DFT results

With DFT (r2SCAN), we obtain for Ba2CdSi2O7 in No. 113 a formation enthalpy of -2.92 eV per atom.

Calculations on BaMgAu2Zn in No. 119 with DFT (r2SCAN) yield a formation enthalpy of -0.60 eV per atom.

Calculations on Cu3(P2O7)2 in No. 2 with DFT (r2SCAN) yield a formation enthalpy of -1.74 eV per atom.

With DFT (r2SCAN), we obtain for CoIr5Al4 in No. 123 a formation enthalpy of -0.81 eV per atom.

With DFT (r2SCAN), we obtain for Li5CuSe3 in C2/c a formation enthalpy of -1.19 eV per atom.

Calculations on Sc6Sn2CO in No. 225 with DFT (r2SCAN) yield a formation enthalpy of -1.28 eV per atom.

Calculations on Ce2Ni12P7 in No. 174 with DFT (r2SCAN) yield a formation enthalpy of -0.78 eV per atom.

With DFT (r2SCAN), we obtain for MnCoRhZn in No. 216 a formation enthalpy of -0.24 eV per atom.

With DFT (r2SCAN), we obtain for SrTi2Bi2O in No. 123 a formation enthalpy of -1.36 eV per atom.

Calculations on pentamagnesium digallide (Mg5Ga2) in No. 72 with DFT (r2SCAN) yield a formation enthalpy of -0.14 eV per atom. When it is measured, the formation enthalpy is -76.3 kJ/mol (referred to solid Mg and solid Ga).

With DFT (r2SCAN), we obtain for Cr2Ni5Rh2 in P-1 a formation enthalpy of 0.02 eV per atom.

With DFT (r2SCAN), we obtain for Ce2NpN2Se2 in C2/m a formation enthalpy of -1.99 eV per atom.

With r2SCAN+U+rVV10, we obtain for KMgCrBr6 in P-31c a formation enthalpy of -1.43 eV per atom.

With DFT (r2SCAN), we obtain for Y2MnIr3Si4 in No. 115 a formation enthalpy of -1.01 eV per atom.

With DFT (r2SCAN), we obtain for NbV4Cr5 in No. 123 a formation enthalpy of 0.07 eV per atom.

Calculations on Rb4Tb3NpS8 in No. 166 with r2SCAN+rVV10 yield a formation enthalpy of -2.11 eV per atom.

With DFT (r2SCAN), we obtain for Ti6VGa in No. 38 a formation enthalpy of -0.13 eV per atom.

With r2SCAN+rVV10, we obtain for CsCe2AgS5 in No. 140 a formation enthalpy of -1.66 eV per atom.

Calculations on SrCuSn in No. 187 with DFT (r2SCAN) yield a formation enthalpy of -0.45 eV per atom.

With DFT (r2SCAN), we obtain for Na5CmO5 in No. 12 a formation enthalpy of -1.92 eV per atom.

Calculations on C12H22Se2Si2 in No. 2 with r2SCAN+rVV10 yield a formation enthalpy of -0.15 eV per atom.

Calculations on ScCu12 in No. 139 with DFT (r2SCAN) yield a formation enthalpy of -0.04 eV per atom.

Calculations on Sc3O in P63/mcm with DFT (r2SCAN) yield a formation enthalpy of -1.57 eV per atom.

Calculations on SrMgBiH in No. 129 with DFT (r2SCAN) yield a formation enthalpy of -0.73 eV per atom.

Calculations on Mg3ZrFe8 in No. 160 with DFT (r2SCAN) yield a formation enthalpy of 0.06 eV per atom.

With r2SCAN+rVV10, we obtain for SrCaN in No. 11 a formation enthalpy of -0.82 eV per atom.

With DFT (r2SCAN), we obtain for TaNb2Tc3 in No. 123 a formation enthalpy of -0.47 eV per atom.

Calculations on CsRb3K2I6 in No. 12 with r2SCAN+rVV10 yield a formation enthalpy of -1.71 eV per atom.

With DFT (r2SCAN), we obtain for NbV5Mo6 in Immm a formation enthalpy of -0.11 eV per atom.

With DFT (r2SCAN), we obtain for Ta3RuPt2 in No. 51 a formation enthalpy of -0.53 eV per atom.

With DFT (r2SCAN), we obtain for Y3Sc3NiTe2 in No. 189 a formation enthalpy of -0.81 eV per atom.

Calculations on C17H13ClO6 in No. 2 with r2SCAN+rVV10 yield a formation enthalpy of -0.35 eV per atom.